Calculated properties

hcp aluminium [#194] by PET-OMat-S (machine-learned potential) (remark: without LO-TO splitting) -> top optical phonon 286 cm⁻¹
ZrSiSe4 [#65] by LDA (remark: without LO-TO splitting) -> top optical phonon 377 cm⁻¹